Hf (space group P63/mmc), O trapped at a vacancy, O next to 5 Hf, including the vacancy's formation, O taken from H2O with release of H2 | r2SCAN+rVV10 on rescaled r2SCAN geometries (remark: not checked against measurements; a site further from the vacancy may bind it more) | solution energy without ZPE correction: -1.06 eV | ZPE-corrected solution energy (ZPE from r2SCAN): -1.29 eV
binding of S<sub>2</sub>O<sub>3</sub>²⁻ to [Ag(H<sub>2</sub>O)<sub>5</sub>]⁺ in water to give [Ag(S<sub>2</sub>O<sub>3</sub>)(H<sub>2</sub>O)]⁻ and 4 H<sub>2</sub>O, ligand, in any protonation state: thiosulfate | r2SCAN-D4/SMD//B3LYP-D4 with no outer waters (remark: the same calculation in ωB97M-V/SMD missed its lab check; the method's mean absolute error on like measurements is 8.8 log units; a structure keeps a stray imaginary mode) | log K for binding at 25 °C: 18.5
bare Mo(110), C atom (in C2H6N; bonded to 3 H and N; one of 2 alike) of reacted Ta(NMe2)5 (split into C8H24N4Ta (on Mo) and C2H6N (on Mo)), coverage 0.89 per nm² | r2SCAN ΔSCF on r2SCAN+rVV10 geometries (remark: its lab check passed, but had no case like this; other products may be lower) | C 1s core-level binding energy (CLBE, Fermi-level reference, aligned to one measured peak): 285.43 eV
amorphous InGaZnO_x (In/Ga/Zn molar ratio 2/1/1), Ga atom (bonded to 4 O; 3.85 Å from the defect) at an O vacancy (charge 0; the missing O was bonded to 3 In and 1 Zn; nearest metals In at 1.8 Å, In at 2.0 Å, Zn at 2.1 Å, In at 2.6 Å and Ga at 3.3 Å) | r2SCAN meta-GGA (remark: such values missed their lab check; a learned potential made the glass) | ⁷¹Ga C_Q: -14.1 MHz | EFG asymmetry parameter η: 0.64